Simulation summary

When an O atom (bonded to 2 Ga and 2 Zn; to 2 Ga and 1 Zn without the defect; 2.90 Å from the defect) at an O vacancy (charge +2; the missing O was bonded to 1 In, 1 Ga and 1 Zn; nearest metals In at 1.8 Å, Zn at 2.1 Å, Ga at 2.5 Å, Zn at 2.8 Å and Zn at 3.1 Å) in amorphous InGaZnO4 of low density (5.24 g/cm³) is calculated with r2SCAN (remark: such values missed their lab check; a learned potential made the glass; includes a lasting rearrangement of the glass), the quadrupole coupling C_Q of ¹⁷O is -2.78 MHz and the field-gradient asymmetry η is 0.38. We ran LAK on r2SCAN geometries on an O atom (bonded to 2 Ga and 1 Zn at 1.83 to 1.87 Å) in a-In–Ga–Zn–O with cation ratio In:Ga:Zn = 1:1:2 (no defects, quench #2) (remark: such values missed their lab check; a learned potential made the glass) and found that its quadrupole coupling C_Q of ¹⁷O is 5.12 MHz. When an O atom (bonded to 2 In and 1 Zn at 1.94 to 2.19 Å) in amorphous In-Zn oxide (In:Zn = 1:3) (defect-free, quenched sample 2) is calculated with HSE06 on r2SCAN geometries (remark: such values missed their lab check; a learned potential made the glass), the quadrupole coupling C_Q of ¹⁷O is 3.04 MHz. We ran r2SCAN on an O atom (bonded to 3 In and 1 Zn; 2.96 Å from the defect) (the higher in coupling of 2 such) at an O vacancy holding one H (charge -1; as H on metal; the missing O was bonded to 1 Ga and 2 Zn; nearest metals In at 1.6 Å, In at 1.8 Å, Zn at 1.9 Å, Zn at 3.5 Å and In at 3.6 Å) in a-In–Ga–Zn–O with cation ratio In:Ga:Zn = 5:1:3 (remark: such values missed their lab check; a learned potential made the glass; it may ionize in a larger cell; metals trap two of the electrons, and in HSE06 such forms are almost never as stable as charge +1) and found that its quadrupole coupling C_Q of ¹⁷O is 2.65 MHz and its field-gradient asymmetry η is 0.83. We ran LAK on r2SCAN geometries on an O atom (bonded to 4 In at 2.10 to 2.40 Å) in a-In–Ga–Zn–O with cation ratio In:Ga:Zn = 4:1:1 (no defects, quench #3) (remark: such values missed their lab check; a learned potential made the glass; the sign means little, as η is near 1) and found that its quadrupole coupling C_Q of ¹⁷O is -2.82 MHz. We ran HSE06 on r2SCAN geometries on an O atom (bonded to 2 In and 1 Ga at 1.86 to 2.14 Å) in a-In–Ga–Zn–O with cation ratio In:Ga:Zn = 2:1:1 (no defects, quench #1) (remark: such values missed their lab check; a learned potential made the glass) and found that its quadrupole coupling C_Q of ¹⁷O is 6.11 MHz. We ran r2SCAN on an O atom (of a hydroxyl; neighbours Ga at 1.88 Å (which has 5 O), Ga at 1.92 Å (5 O); H at 1.012 Å; 1.01 Å from the defect) at interstitial H (charge -1; as a hydroxyl; nearest metals Ga at 2.0 Å, Ga at 2.5 Å, Ga at 2.5 Å, Ga at 3.1 Å and Ga at 3.7 Å) in amorphous-phase Ga₂O₃ (remark: such values missed their lab check; a learned potential made the glass; metals trap two of the electrons, and in HSE06 such forms are almost never as stable as charge +1) and found that its quadrupole coupling C_Q of ¹⁷O is 5.91 MHz and its field-gradient asymmetry η is 0.75. When an O atom (bonded to 2 Ga and 1 Zn; 3.31 Å from the defect) at an O vacancy (charge +2; the missing O was bonded to 1 Ga and 3 Zn; nearest metals Zn at 2.0 Å, Zn at 2.5 Å, Zn at 2.7 Å, Ga at 2.8 Å and Ga at 3.1 Å) in a-In–Ga–Zn–O with cation ratio In:Ga:Zn = 1:3:6 is calculated with HSE06 on r2SCAN geometries (remark: such values missed their lab check; a learned potential made the glass; includes a lasting rearrangement of the glass; the sign means little, as η is near 1), the quadrupole coupling C_Q of ¹⁷O is -5.96 MHz. When an O atom (bonded to 1 In and 3 Zn at 1.93 to 2.17 Å) in amorphous InZnO_x (In/Zn = 1/1) (no defects, quench #3) is calculated with LAK on r2SCAN geometries (remark: such values missed their lab check; a learned potential made the glass; the sign means little, as η is near 1), the quadrupole coupling C_Q of ¹⁷O is -2.60 MHz. We ran LAK on r2SCAN geometries on an O atom (bonded to 2 Ga and 1 Zn; 2.69 Å from the defect) at an O vacancy holding one H (charge -1; as H on metal; the missing O was bonded to 2 In, 1 Ga and 1 Zn; nearest metals Ga at 2.1 Å, In at 2.1 Å, Zn at 2.4 Å, In at 2.5 Å and In at 3.6 Å) in a-In–Ga–Zn–O with cation ratio In:Ga:Zn = 3:2:1 (remark: such values missed their lab check; a learned potential made the glass; metals trap two of the electrons, and in HSE06 such forms are almost never as stable as charge +1; includes a lasting rearrangement of the glass) and found that its quadrupole coupling C_Q of ¹⁷O is 2.99 MHz. When an O atom (bonded to 3 In; to 4 In without the defect; 3.81 Å from the defect) at an O vacancy (charge 0; the missing O was bonded to 4 In; nearest metals In at 1.6 Å, In at 1.8 Å, In at 2.2 Å, In at 2.5 Å and In at 3.6 Å) in amorphous-phase In₂O₃ is calculated with LAK on r2SCAN geometries (remark: such values missed their lab check; a learned potential made the glass), the quadrupole coupling C_Q of ¹⁷O is 3.94 MHz. We ran r2SCAN on an O atom (bonded to 2 In, 1 Ga and 1 Zn; to 2 In and 1 Ga without the defect; 3.46 Å from the defect) at an O vacancy (charge 0; the missing O was bonded to 1 In, 2 Ga and 1 Zn; nearest metals In at 1.7 Å, Ga at 2.0 Å, Zn at 2.1 Å, Ga at 2.2 Å and In at 3.7 Å) in a-In–Ga–Zn–O with cation ratio In:Ga:Zn = 3:1:2 (remark: such values missed their lab check; a learned potential made the glass; it may ionize in a larger cell) and found that its quadrupole coupling C_Q of ¹⁷O is 4.81 MHz and its field-gradient asymmetry η is 0.35. When an O atom (bonded to 1 Ga and 2 Zn; 3.55 Å from the defect) at interstitial H (charge -1; as a hydroxyl; nearest metals Ga at 2.3 Å, Zn at 2.5 Å, Zn at 2.8 Å, Zn at 2.9 Å and Zn at 3.0 Å) in amorphous GaZnO_x (Ga/Zn = 1/1) is calculated with HSE06 on r2SCAN geometries (remark: such values missed their lab check; a learned potential made the glass; metals trap two of the electrons, and in HSE06 such forms are almost never as stable as charge +1; includes a lasting rearrangement of the glass), the quadrupole coupling C_Q of ¹⁷O is 4.35 MHz. When an O atom (bonded to 3 In and 1 Zn; 3.62 Å from the defect) at an O vacancy holding two H (charge +2; as one H on metal and a hydroxyl; the missing O was bonded to 2 In and 2 Zn; nearest metals In at 2.0 Å, Zn at 2.2 Å, In at 2.4 Å, Zn at 2.7 Å and Zn at 3.1 Å) in a-In–Ga–Zn–O with cation ratio In:Ga:Zn = 3:1:1 is calculated with HSE06 on r2SCAN geometries (remark: such values missed their lab check; a learned potential made the glass), the quadrupole coupling C_Q of ¹⁷O is -2.07 MHz. We ran HSE06 on r2SCAN geometries on an O atom (neighbours Ga at 1.83 Å (which has 3 O), Zn at 1.90 Å (4 O), Zn at 2.02 Å (5 O); 2.44 Å from the defect) at an O vacancy holding one H (charge -1; as H on metal; the missing O was bonded to 2 Ga and 1 Zn; nearest metals Ga at 1.8 Å, Zn at 1.9 Å, Ga at 2.7 Å, Ga at 3.1 Å and Ga at 3.4 Å) in a-In–Ga–Zn–O with cation ratio In:Ga:Zn = 1:1:4 (remark: such values missed their lab check; a learned potential made the glass; it may ionize in a larger cell; metals trap two of the electrons, and in HSE06 such forms are almost never as stable as charge +1; the sign means little, as η is near 1) and found that its quadrupole coupling C_Q of ¹⁷O is 2.86 MHz and its field-gradient asymmetry η is 0.94. When an O atom (of a hydroxyl; neighbours In at 2.16 Å (which has 5 O), In at 2.24 Å (6 O), In at 2.30 Å (6 O); H at 1.020 Å; 1.02 Å from the defect) at interstitial H (charge +1; as a hydroxyl; nearest metals In at 2.3 Å, In at 2.6 Å, In at 2.7 Å, In at 2.7 Å and Ga at 3.0 Å) in a-In–Ga–Zn–O with cation ratio In:Ga:Zn = 2:2:1 is calculated with LAK on r2SCAN geometries (remark: such values missed their lab check; a learned potential made the glass; includes a lasting rearrangement of the glass; the sign means little, as η is near 1), the quadrupole coupling C_Q of ¹⁷O is -2.82 MHz and the field-gradient asymmetry η is 1.